RPBE//r2SCAN+rVV10 predicts that the reaction Si-H* + SiH2(NHtBu)2 → Si-NHtBu* + SiH3(NHtBu) (ligand's swap with surface hydrogen) on hydrogen-passivated Si(100)-2×1 surface with one H bonded to each dimer Si atom (in-plane supercell area of 1.18 nm²) (remark: not checked against measurements) has a pre-reaction adsorption energy (negative = energetically favorable) of 0.38 eV, a ΔE from infinitely separated reactants to infinitely separated products of 0.53 eV, an energy of the adsorbed products relative to the separated reactants, prior to desorption of 0.72 eV and a gaseous product desorption energy of -0.20 eV.

RPBE//r2SCAN+rVV10 gives the etch step (*O)3Si(OSi(CH3)3) + H2O(g) → (*O)2Si(OH)(OSi(CH3)3) + *OH (H2O breaking the Si-O back bond) on amorphous SiO2 carrying 2.1 O-bound trimethylsilyl groups and 2.1 OH on each square nanometer (four-coordinate Si site, Si-O = 1.59/1.61/1.65/1.65 Å in the initial state, 1.65 Å bond dissociates, 1.45 nm² periodic cell) (remark: not checked against measurements; one patch of a glass that a learned potential made; one site of one small amorphous model) an energy of adsorption before reaction (negative = favourable) of -0.04 eV, a ΔE_rxn from isolated reactants to product of -1.21 eV and a relative energy of the product at the best site found (separated reactants as zero) of -1.17 eV.